Formula	Space group	Theory	Total magnetic moment per atom [μ_B/atom]
K3MoO5	P63mc, hexagonal	r2SCAN+U	0.0